Calculated properties

monoclinic HfSn2PtSe8 [Cm], free-standing 2D crystal, 2 layers
functional: HSE06+D3
CBM depth below vacuum: 4.82 eV

(010) monoclinic Pb3S2Se surface [P21/m], 6.0 Å film
functional: HSE06
CBM depth below vacuum: 2.64 eV

(11-20) trigonal CaMg5P4 surface [P-3m1], 6.3 Å film
functional: r²SCAN
CBM depth below vacuum: 3.30 eV

ilmenite-type ZnGeO3 [R-3], (10-11) surface, 12.4 Å film
functional: HSEsol
CBM depth below vacuum: 4.69 eV